Task: estimate the r2SCAN+rVV10 result for ordered BaMg0.5Cd1.5 [R-3m, no. 166].
Answer: average volume per atom 30 Å3/atom

Task: estimate the r²SCAN result for Au2Ba3O6 [C2/m, no. 12].
Answer: average volume per atom 21 Å3/atom